Computed values

compound, symmetry, system, method, remark, result
Cu2Al3, P-3m1, "interstitial Cu, in an open site, not as a dumbbell, lowest such form found", r²SCAN + dilute-defect thermodynamics with r²SCAN vibrations, not checked against measurements, log10 of the equilibrium concentration per lattice site at 400 °C (stoichiometric crystal) -2.9; log10 of the equilibrium concentration per lattice site at 400 °C (0.2 at.% excess Al) -3.0; log10 of the equilibrium concentration per lattice site at 400 °C (0.2 at.% excess Cu) -2.8
amorphous Al2O3 surface with an OH density of 7.2 nm⁻², -, "reaction [C4H4N]* + MoCl5 → Cl* + [C4H4N]MoCl4 at a full inhibitor layer of pyrrole (bound by pyrrole + OH* → C4H4N* + H2O; 2.7 per nm²), lateral cell area: 1.11 nm²", r²SCAN+rVV10, "not checked against measurements; from a constrained structure, not a true saddle; one patch of a glass that a learned potential made; the slab has a lower form", transition-state energy (relative to the separated reactants) 0.23 eV; activation barrier (from the adsorbed state) 1.75 eV